Simulation summary

With DFT (r2SCAN), we obtain for an O atom (bonded to 2 Ga and 1 Zn; 3.14 Å from the defect) at an O vacancy holding one H (charge +1; as H on metal; the missing O was bonded to 1 Ga and 2 Zn; nearest metals Zn at 1.8 Å, Zn at 2.6 Å, Ga at 3.5 Å, Zn at 3.6 Å and Zn at 3.6 Å) in amorphous form of InGaZnO₄ (remark: not checked against measurements; a learned potential made the glass; includes a lasting rearrangement of the glass; without the cell's charged background, about 0.2 eV higher per unit of positive charge; with the core hole its sign may differ) an initial-state O 1s binding-energy shift (relative to its element's mean in the defect-free film) of -0.04 eV and an initial-state O 1s binding-energy shift (relative to the same atom without the defect) of -0.12 eV.